DFT results

Task: estimate the DFT-PBEsol result for MgZnO2 in Cm, No. 8 (-3% uniaxial strain along [100]).
Answer: unit-cell parameter a 11.36 Å, b-axis length 3.308 Å, unit-cell parameter c 5.623 Å, mass per unit volume 4.310 g/cm³, average nearest-neighbor distance 1.963 Å and minimum distance from O to its nearest neighbors 1.957 Å

Task: estimate the DFT-PBEsol result for Ag5FBr4 in I4/mmm, No. 139.
Answer: unit-cell parameter a 9.130 Å, unit-cell parameter c 5.425 Å, mass per unit volume 6.447 g/cm³, average nearest-neighbor distance 2.560 Å, minimum distance from Br to its nearest neighbors 2.692 Å and distance from Br to its farthest first-shell neighbor 2.841 Å

Task: estimate the DFT-PBEsol result for In2AlGaO6 in Cm, No. 8.
Answer: unit-cell parameter a 12.08 Å, b-axis length 3.168 Å, unit-cell parameter c 5.977 Å, mass per unit volume 6.176 g/cm³, average nearest-neighbor distance 1.927 Å and lattice angle β of the conventional cell 96.84 deg

Q: What does DFT-PBEsol give for HfTa5C6 in P-3m1, No. 164 (+1.2% uniaxial strain along [0001])?
A: The unit-cell parameter a is 3.150 Å, the unit-cell parameter c is 15.66 Å, the mass per unit volume is 14.26 g/cm³, the average nearest-neighbor distance is 2.231 Å, the minimum distance from C to its nearest neighbors is 2.224 Å and the distance from C to its farthest first-shell neighbor is 2.283 Å.